First-principles data

Q: What does DFT-PBEsol give for HfSn3O8 (space group Cmmm)?
A: The calculated Eg (direct) is 1.018 eV.